MACE-MPA-0 (machine-learned potential) gives HfTa3O8 (space group No. 13) a highest phonon frequency at q = 0 for the cell used in the calculation of 606.7 cm⁻¹ and a configurational energy (I4/mmm ordering taken as zero) of -1.862 meV atom⁻¹.